First-principles data

* FeLa₂MnO₆ in C2/m: r²SCAN mean Mn spin magnetic moment including the spin polarization it induces 3.98 Bohr magnetons, mean Fe spin magnetic moment including the spin polarization it induces 4.74 Bohr magnetons
* C7H17Br2MnNO4 in P21: r²SCAN+rVV10 mean Mn spin magnetic moment including the spin polarization it induces 5 Bohr magnetons
* AgBa₂O₆Ta in Fm3̄m: r²SCAN mean Ag spin magnetic moment including the spin polarization it induces 1.25 Bohr magnetons
* AuFNi in Cmc2₁: r²SCAN mean Ni spin magnetic moment including the spin polarization it induces 1.52 Bohr magnetons
* La₃O₇W in P2₁/m: r²SCAN mean W spin magnetic moment including the spin polarization it induces 0.64 Bohr magnetons
* AlGa₂O₆V in C2/c: r²SCAN mean V spin magnetic moment including the spin polarization it induces 1.91 Bohr magnetons
* LiV2F6 in P42/mnm: r²SCAN mean V spin magnetic moment including the spin polarization it induces 2.5 Bohr magnetons
* CrO₆VW in P3̄1c: r²SCAN+U mean Cr spin magnetic moment including the spin polarization it induces 3 Bohr magnetons, mean V spin magnetic moment including the spin polarization it induces 2 Bohr magnetons
* Cl₆CrKY in C2/c: r²SCAN+U+rVV10 mean Cr spin magnetic moment including the spin polarization it induces 4 Bohr magnetons
* Ti2PtIn in P4/mmm: r²SCAN mean Ti spin magnetic moment including the spin polarization it induces 0.90 Bohr magnetons
* MgO₆RhTe in P3̄1c: r²SCAN mean Rh spin magnetic moment including the spin polarization it induces 1 Bohr magnetons
* Mg₃MnO₄ in Cmmm: r²SCAN mean Mn spin magnetic moment including the spin polarization it induces 4.96 Bohr magnetons